First-principles data

compound & case & theory & remark & solution energy (taking up rock-salt BaO and giving off monoclinic HfO2) [eV per Ba] \\
\hline
unsupported 6-cation-layer (001) slab cleaved from ferroelectric o-HfO₂ (Pca21) & polar axis c, 1×2 cell, with 2 × (OH⁻ added on the positive face and H⁺ added on the negative face), doped with 1 Ba for Hf and 1 O vacancy per 52 Å² cell, dopants in the outermost cation layer at the polarization's positive face & PBEsol on r2SCAN+rVV10 geometries & not checked against measurements & -1.813 \\